First-principles data

Within DFT-r2SCAN, CuAl2-type Ta2Ni is found to have a formation energy of -0.25 eV/atom.
Within r2SCAN + SOC, Al2Si2O5(OH)4 [Cc] is found to have a valence spin splitting of 0.00 meV and a conduction spin splitting of 0.00 meV.
EuRh2Si2 [I4/mmm] was studied in DFT-r2SCAN, where its nearest neighbours (Rh–Si) equals 2.39 Å and its nearest neighbours (Eu–Si) equals 3.18 Å.
Within r2SCAN+rVV10 shifted to the HSE06 gap, CsAtF [I4/mmm] is found to have a refractive index at long wavelengths of 1.93, an electronic permittivity of 3.74, a refractive index at 589 nm of 2.03, a birefringence at long wavelengths of 0.534, a birefringence at 589 nm of 0.657 and an onset of direct absorption at 1 per μm of 2.60 eV.